DD-PBE0 gives nitrogen incorporated in place of oxygen in an amorphous In-Zn-O network (In-to-Zn ratio of 2 to 1) (oxygen site, original nearest neighbors: Zn 2.09 Å, In 2.15 Å, In 2.17 Å, In 2.21 Å) (remark: a learned potential made the glass; not checked against measurements, and a related check on crystals missed; a single hole may be bound too weakly; one site in one model) a correlation energy U including structural relaxation of -0.38 eV.

TASK gives an oxygen vacancy near the a-SiO$_{2}$/β-Ga$_{2}$O$_{3}$(-201) interface (1.4 Å from interface 1 in a-SiO$_{2}$, coordinated by 2 Si) (remark: one site in one model; not converged with the cell's size; the same calculation in HSE06 missed its lab check) an effective U for charge state +1 of -0.74 eV.

DD-PBE0 predicts that substitutional N at the O site in low-density amorphous InGaZnO$_{4}$ (ρ = 4.75 g/cm³) (threefold O site in the pristine host, with Zn at 2.06 Å and In at 2.07 and 2.09 Å) (remark: a learned potential made the glass; not checked against measurements, and a related check on crystals missed; a single hole may be bound too weakly; one site in one model) has a correlation energy U including structural relaxation of 0.58 eV.

TASK predicts that an O vacancy in the near-interface region of crystalline monoclinic HfO$_{2}$(001) on amorphous SiO$_{2}$ (distance from interface 2 into m-HfO$_{2}$: 1.7 Å, site bonded to 3 hafnium atoms) (remark: one site in one model; not converged with the cell's size; the same calculation in HSE06 missed its lab check) has an effective U for charge state +1 of 0.24 eV.